{"formula": "Pb4CdTeSe4", "sg": "I4/m, tetragonal", "xc": "PBEsol", "formation energy [eV per atom]": -0.47}
{"formula": "ordered Sr1.75Ca0.25P", "sg": "R3m, rhombohedral", "xc": "r2SCAN+D3(BJ)", "formation energy [eV per atom]": -1.01}
{"formula": "Nb2Ag", "sg": "I4/mcm, tetragonal", "xc": "AM05", "remark": "doubtful: it includes the strain energy of another functional's geometry", "formation energy [eV per atom]": 0.44}
{"formula": "Sc2C (discandium carbide)", "sg": "Pnnm, orthorhombic", "xc": "HSE06", "remark": "doubtful: it includes the strain energy of another functional's geometry", "formation energy [eV per atom]": -0.51}